Simulation summary

DD-r2SCAN + one-dimensional multiphonon theory with HSE06 coupling run on β-Si3N4, platinum on the silicon site, total magnetic moment 1 μB for q = +1 and 0 μB for q = 0 (remark: a lower electronic state was found; depends on where the coupling is taken; such values missed their lab check badly, and real capture can be far faster) finished: σp(T = 300 K) for direct multiphonon capture of a hole at a defect of charge 0 = 3.8e-17 cm²
r²SCAN run on cubic Rh (space group Fm-3m), copper on a lattice site (remark: not checked against measurements) finished: solution energy of Cu relative to bulk Cu = 0.33 eV
PBEsol (partly with r2SCAN force constants) + T-matrix and Boltzmann transport run on alpha-BeO, carbon on the beryllium site, q = +2, defect density 1×10²⁰ cm⁻³, without phonon-carrier scattering (remark: the same calculation in r2SCAN missed its lab check on dopants that give free carriers; the defect's scattering is probably a little low) finished: average defect scattering rate of 3 THz phonons from the force-constant difference alone = 0.20 ns⁻¹, average defect scattering rate of 4 THz phonons from the force-constant difference alone = 0.74 ns⁻¹, average defect scattering rate of 6 THz phonons from the force-constant difference alone = 6.0 ns⁻¹, average defect scattering rate of 8 THz phonons from the force-constant difference alone = 34 ns⁻¹, average defect scattering rate of 12 THz phonons from the force-constant difference alone = 150 ns⁻¹, average defect scattering rate of 16 THz phonons from the force-constant difference alone = 220 ns⁻¹
ωB97M-V without VV10//ωB97X-D3(BJ) run on gaseous GeHEt2, name: diethylhydridogermanium (remark: not checked against measurements) finished: static isotropic electronic polarizability α_iso = 13.0 Å^3
GGA-PBEsol run on GeTe (space group R3m), polar rhombohedral structure finished: a = 4.164 Å, lattice parameter c = 10.444 Å
rev-vdW-DF2 run on CH3NH(a) → CH2NH(a) + H(a) on the Si-terminated (111) face of TiSi2, Strukturbericht C54 (remark: this method missed its lab check) finished: transition-state energy relative to the adsorbed reactant = 1.27 eV
RPBE//rev-vdW-DF2 run on the reaction H2O2* → 2 OH* on Ir(111) finished: transition-state energy relative to the adsorbed reactant = 0.14 eV, transition-state energy referenced to the vapour-phase reactant = 0.07 eV
r2SCAN-D4//ωB97X-D3(BJ) run on gas-phase dissociative ionization e⁻ + GaH3(SMe2) → GaH2(SMe2) + H⁺ + 2 e⁻ (remark: not checked against measurements) finished: 0 K thermochemical threshold energy = 16.98 eV